Calculated properties

When the gas-phase abstraction reaction of CoCl2 with SiCl3 to give CoCl and SiCl4 is calculated with ωB97X-D3(BJ), the entropy of activation at 298 K and 1 bar relative to the separated reactants on the triplet path is -166.1 J/(mol K) and the ΔZPVE from separated reactants to the transition state on the triplet PES is 3.7 kJ/mol. We ran ωB97X-D3(BJ) on the gas-phase protolysis Pt(acac)2 + H2O2 → Pt(acac)(OOH) + Hacac (Hacac: acetylacetone (enol), acac: acetylacetonate) and found that its activation entropy at 298 K and 1 bar relative to the separated reactants on the singlet surface is -153.3 J/(mol K) and its vibrational zero-point component of Δ‡H on the singlet PES referenced to the separated reactants is -4.0 kJ/mol.